Simulation summary

LAK on r²SCAN geometries gives an In atom (with a share of the trapped electrons; neighbours O at 2.07, 2.17, 2.26 and 2.37 Å; nearest metal Ga at 2.65 Å; 1.45 Å from the defect) at an O vacancy (charge 0; the missing O was bonded to 1 In and 3 Ga; nearest metals In at 1.5 Å, Ga at 1.6 Å, Ga at 2.7 Å, Ga at 2.7 Å and Ga at 3.1 Å) in amorphous In-Ga oxide (In:Ga = 1:1) (remark: such values missed their lab check, which had only other elements; a learned potential made the glass; includes a lasting rearrangement of the glass) a ¹¹⁵In nuclear quadrupole coupling constant (C_Q) of -422 MHz and a quadrupolar asymmetry parameter η_Q of 0.70.

r²SCAN predicts that an In atom (bonded to 6 O; 3.68 Å from the defect) at an O vacancy holding one H (charge +1; as H on metal; the missing O was bonded to 3 In; nearest metals In at 2.0 Å, In at 2.1 Å, In at 2.2 Å, In at 3.7 Å and In at 3.7 Å) in amorphous In-Ga mixed oxide with a molar In-to-Ga ratio of 3:1 (remark: such values missed their lab check, which had only other elements; a learned potential made the glass) has a ¹¹⁵In nuclear quadrupole coupling constant (C_Q) of -246 MHz and a quadrupolar asymmetry parameter η_Q of 0.36.

LAK on r²SCAN geometries gives an In atom (with a share of the trapped electrons; neighbours O at 2.07, 2.09 and 2.26 Å; nearest metal Ga at 2.63 Å; 3.97 Å from the defect) at interstitial H (charge -1; as a hydroxyl; nearest metals Ga at 2.2 Å, Ga at 2.3 Å, Ga at 2.6 Å, Zn at 2.7 Å and Ga at 2.8 Å) in amorphous InGaZnO4 (cooled at 270 K/ps) (remark: such values missed their lab check, which had only other elements; a learned potential made the glass; metals trap two of the electrons, and in HSE06 such forms are almost never as stable as charge +1; includes a lasting rearrangement of the glass; the sign means little, as η is near 1) a ¹¹⁵In nuclear quadrupole coupling constant (C_Q) of 417 MHz and a quadrupolar asymmetry parameter η_Q of 0.95.

r²SCAN predicts that an In atom (bonded to 4 O and 1 H; to 5 O without the defect; 2.41 Å from the defect) at an O vacancy holding one H (charge +1; as H on metal; the missing O was bonded to 3 In and 1 Zn; nearest metals Zn at 1.9 Å, In at 2.1 Å, In at 2.5 Å, In at 2.6 Å and Zn at 3.5 Å) in a-InGaZnO (In:Ga:Zn = 2:1:1) (remark: such values missed their lab check, which had only other elements; a learned potential made the glass) has a ¹¹⁵In nuclear quadrupole coupling constant (C_Q) of 292 MHz and a quadrupolar asymmetry parameter η_Q of 0.73.